{"formula": "reaction MoCp(CO)2(NO)* → MoCp(CO)(NO)* + CO* on Mo(110) precovered with 6.8 O per nm²", "case": "supercell area of 1.75 nm²", "xc": "rev-vdW-DF2", "remark": "the barrier may be too high, as the path starts above the reactants' lowest state", "Mo-C bond length in the transition state (breaking bond) [Å]": 2.78, "abs(ν_imag) at the TS, rigid slab [1/cm]": 132, "net Bader charge of the adsorbate at the transition state [e]": -2.80, "ΔZPE‡ (forward) [eV]": -0.06}